First-principles data

Compound & Symmetry & Case & experiment & Functional & Remark & Result \\
\hline
rhombohedral NiMn(BO$_{3}$)$_{2}$ & R$\bar{3}$ & - & - & r²SCAN+U & - & V/N 8.6 A^3/atom \\
Ru2ZrSn & Fm-3m & temperature: 300 & - & r²SCAN+rVV10 & without scattering by electrons & κ$_{L}$ along the highest-κ direction at 300 K (r2SCAN, BTE) 28.53 W/m-K; κ$_{L}$ (avg., isotopically pure, 300 K, r2SCAN-BTE) 39.71 W/m-K; a-axis lattice thermal conductivity at 300 K (r2SCAN, phonon BTE) 28.53 W/m-K; r2SCAN lattice thermal conductivity κ$_{L}$ in the b direction at 300 K from the phonon Boltzmann equation 28.53 W/m-K; c-axis phonon thermal conductivity κ$_{ph}$ at T = 300 K (Boltzmann transport equation, r²SCAN meta-GGA) 28.53 W/m-K \\
orthorhombic NiPdO$_{2}$ & Pmmm & temperature: 300, mass of: O, mass: 32.0 & - & Boltzmann equation in r²SCAN+U, with O's mass set to 32 & - & mean relative phonon linewidth at 300 K (BTE, r2SCAN+U, one element's mass changed) 0.41 %; interband tunnelling share of the lattice thermal conductivity at 300 K (Boltzmann equation, r²SCAN+U, modified mass for one element) 0.13 %; ratio of four-phonon to total scattering for heat-transporting modes at T = 300 K in an r2SCAN+U BTE calculation with the mass of one atomic species altered 4.5 %; phonon MFP at 50% κ$_{L}$ accumulation at 300 K from the r2SCAN+U BTE with the atomic mass of one element modified 97.3 nm \\
corundum-type In$_{2}$S$_{3}$ & - & - & - & AMSET without the carriers' screening of phonons (r²SCAN's bands fitted to HSE06's, with spin-orbit coupling) & - & polar optical phonon (POP) fraction of intrinsic electron scattering at 300 K 98 %; n-type power factor anisotropy at 300 K (AMSET, best-axis peak over worst-axis value at the same doping) 1.0; maximum n-type power factor along the best axis at 300 K (AMSET) 2.2 μW/(cm K²); AMSET n-type conductivity at 300 K for n = 10¹⁹ cm⁻³ 420 S/cm; μ$_{e}$ (n = 10¹⁹ cm⁻³, 300 K, AMSET) 262 cm² V⁻¹ s⁻¹ \\
trigonal Co$_{2}$AlGe$_{2}$ & P$\bar{3}$m1 & - & - & r2SCAN meta-GGA & - & γ$_{min}$ for Γ-point modes with ω > 50 cm⁻¹ 1.22; Grüneisen parameter γ of the highest Γ-point mode 1.92; dω/dP of the highest-frequency Γ-point mode 4.59 cm⁻¹ per GPa; maximum phonon frequency ω$_{max}$ at the Gamma point (no NAC) 360 1/cm; pressure slope dν/dP of the highest-wavenumber Raman band 2.77 cm⁻¹ per GPa; bulk modulus B under hydrostatic conditions 151 GPa \\
orthorhombic AuO & Pbcn & - & - & Meep, on r²SCAN with the gap of HSE06 & - & extinction ratio of the wire-grid polariser at a wavelength of 193 nm 28.9 dB; optical transmission through the wire-grid polarizer (WGP) at 193 nm 28 % \\
tetragonal Zn$_{2}$TiO$_{4}$ & P4$_{1}$22 & - & Zn2TiO4 (cubic inverse spinel, Fd-3m): optical gap = 3.56 eV (direct Tauc plot, phase assigned within multiphase powder, diffuse reflectance Tauc plot); Zn2TiO4 (spinel, Fd-3m): density = 5.295 g/cm³ (X-ray density) & B3LYP & - & calculated minimum direct band gap 4.44 eV; mass density 5.18 g/cm^3; ΔE vs. competing phases 37 meV atom⁻¹ \\
SiS2 & I-42d & (100) surface & - & r2SCAN meta-GGA & - & E$_{surf}$ 0.31 J m⁻² \\